| Formula | Case | Method | Unit-cell parameter a [Å] | Volumetric mass density [g cm⁻³] | Average nearest-neighbour interatomic distance [Å] | Smallest first-neighbour distance of arsenic [Å] | Longest As bond length in the first coordination shell [Å] | Strain averaged over the two transverse directions [%] | experimental value |
|---|---|---|---|---|---|---|---|---|---|
| SC16 gallium arsenide | uniaxial strain ε = -3% along [111] | r2SCAN | 6.923 | 5.797 | 2.408 | 2.397 | 2.510 | 0.643 | unstrained GaAs (F-43m): density 5.32 g/cm³ (semi-insulating) |